First-principles data

OH adsorbed on amorphous HfO2 with 6.7 F per nm², coverage 0.84 per nm², intact | r2SCAN+rVV10 (remark: one small patch, and a learned potential made the glass; the surface is metastable, as it has a lower form; a bond of the surface opens) | adsorbate charge state from Bader charge analysis (net charge, electron gain negative) -0.69 e | vacuum level shift upon adsorption 0.46 eV | modulus of the adsorbate's Hirshfeld-projected spin magnetic moment 0.00 μB
gas-phase reaction AlCl2(Me-amd) → AlCl(Me-amd) + Cl, Me-amd: N,N'-dimethylacetamidinato | a collision-limit estimate on ωB97M(2)//PBE0-D3(BJ) (remark: not checked against measurements; a structure keeps a stray imaginary mode) | log10 of the upper limit to the high-pressure-limit rate constant (s⁻¹) at 200 °C -40.3 | log10 of the upper limit to the high-pressure-limit rate constant (s⁻¹) at 300 °C -30.3 | log10 of the upper limit to the high-pressure-limit rate constant (s⁻¹) at 400 °C -23.3
aqueous conversion of [MoO2(C3H3O4)2(H2O)] (octahedral, singlet, ligand bound by 3 carboxyl O, protonated at carboxyl O ×2) to [MoO2(C3H3O4)(C3H4O4)(OH)] (octahedral, singlet, ligand bound by 3 carboxyl O, protonated at carboxyl O ×3), balanced by liquid water; ligand, in any protonation state: malonate | ωB97M-V/SMD//B3LYP-D4 with 12 explicit outer waters and a learned potential's vibrations (remark: not checked against measurements; unsure by about 10 kJ/mol; a species often fell apart among outer waters) | ΔG°(25 °C) 1.0 kJ/mol
ZrAl (Cmcm), 0.2 at.% excess Al | PBEsol + transition-state theory with r2SCAN vibrations (remark: the same calculation in r2SCAN missed its lab check on diffusion in compounds; a lower path may exist) | activation energy for net-transport (non-tracer) diffusion of whole formula units along the b axis at 300 °C 3.90 eV | log10[D_f.u. (cm² s⁻¹)] for net mass transport, not tracer diffusion, at 100 °C, ∥ b -55.5 | log10[D_f.u. (cm² s⁻¹)] for net mass transport, not tracer diffusion, at 300 °C, ∥ b -37.3 | log10[D_f.u. (cm² s⁻¹)] for net mass transport, not tracer diffusion, at 400 °C, ∥ b -32.2
non-crystalline In2O3, 19 O atoms (those within 4 Å of the defect) at an O vacancy holding one H (charge -1; as H on metal; the missing O was bonded to 3 In; nearest metals In at 1.8 Å, In at 1.9 Å, In at 2.2 Å, In at 3.5 Å and In at 3.5 Å) | DFT (r2SCAN) (remark: not checked against measurements; a learned potential made the glass; it may ionize in a larger cell; metals trap two of the electrons, and in HSE06 such forms are almost never as stable as charge +1; without the cell's charged background, about 0.2 eV higher per unit of positive charge) | average initial-state O 1s BE shift vs. the same atoms in the defect-free cell 0.00 eV
Ru(0001)-(2×2) with 0.25 ML of O in hcp sites, N atom (bonded to N and C, and to Ru of the surface) of intact adsorbed benzotriazole, coverage 0.99 per nm² | r2SCAN ΔSCF on r2SCAN+rVV10 geometries (remark: its lab check passed, but had no case like this) | binding energy of the N 1s photoemission line (zero at the Fermi level, calibrated using one measured line) 399.04 eV
the reaction CN* → C* + N* on Ir(111) precovered with 3.9 C per nm², 1.03 nm² cell | RPBE//rev-vdW-DF2 (remark: not checked against measurements; the search may have missed a lower arrangement of the layer) | reaction energy relative to isolated adsorbed species, without coadsorbate interactions 0.82 eV
4H-SiC (P63mc), vacancy of C next to a vacancy of Si, on the quasi-cubic site of C and the quasi-cubic site of Si, net spin 1 μB at charge -1 and 0 μB at charge -2, in a metastable form at charge -2 | DD-r2SCAN (remark: such values missed their lab check) | vertical emission energy for radiative electron capture at charge state -1 0.58 eV | vertical optical transition energy for electron ionization at q = -2 1.32 eV | E_em for hole capture at q = -2 (vertical, if radiative) 2.18 eV | vertical optical transition energy for hole ionization at q = -1 2.92 eV
homogeneous gas reaction MoOCl3 + SiH4 → MoH(SiH3O)Cl3 (addition route) | PW6B95-D3(BJ)//ωB97X-D3(BJ) (remark: not checked against measurements) | reaction enthalpy ΔH_r (298 K) -31.6 kJ/mol
Al in place of one Si atom 0.6 Å below the Si-terminated hexagonal MoSi2(10-11) surface | BEEF-vdW on rescaled rev-vdW-DF2 geometries (remark: the same calculation in rev-vdW-DF2 missed its lab check on pure metals) | ΔE_sub (Al from Al(s), Si to Si(s)) -0.04 eV | energy of the impurity at this site relative to the same kind of site 4.5 Å deep (negative means more stable here) -0.12 eV
gas-phase reaction Te(SiMe3)2 + H2O → Te(SiMe3)(OH) + SiHMe3 | ωB97M-V//PBE0-D3(BJ) (remark: not checked against measurements; the barrier from the reactants' complex may be much higher) | single-step enthalpy barrier at 298 K from separated reactants 311.4 kJ/mol | Gibbs free energy of activation at 298 K and 1 bar (one step, relative to separated reactants) 351 kJ/mol | Gibbs free energy of activation at 500 K and 1 bar (one step, relative to separated reactants) 379 kJ/mol | Gibbs free energy of activation at 700 K and 1 bar (one step, relative to separated reactants) 408 kJ/mol
cubic diamond (carbon), H substitutional (HC), neutral, 1 unpaired electron, H relaxed off the site, 1e20 defects/cm³ | PBEsol (partly with r2SCAN force constants) + T-matrix and Boltzmann transport (remark: the same calculation in r2SCAN missed its lab check; leaves out scattering by the defect's spin or reorientation; from a small supercell, whose images affect the defect strongly) | reduction in lattice thermal conductivity at 300 K 78 % | defect-induced thermal resistivity at 300 K 1.5 m K/kW